DFT results

ClF<sub>3</sub>/α-cristobalite SiO<sub>2</sub>(101), single-silanol density 4.9 nm⁻², not dissociated, surface concentration 0.61E14 cm-2 by r²SCAN+rVV10 (remark: at best metastable, as a reacted form is lower in r2SCAN+rVV10) => minimum Cl-O distance between adsorbate Cl and surface O 2.38 angstrom, shortest H···F hydrogen-bond distance (surface O-H donor) 1.80 angstrom, largest change in Cl–F bond distance upon adsorption 0.129 angstrom
atomic Cl adsorbed on hydroxylated anatase TiO2(001), with 4.7 terminal OH per nm², adsorbate loading of 0.78 per nm² by r²SCAN+rVV10 (remark: the real surface's reconstruction is left out) => minimum Cl-O distance between adsorbate Cl and surface O 2.36 angstrom, shortest H···Cl hydrogen-bond distance (surface O-H donor) 2.11 angstrom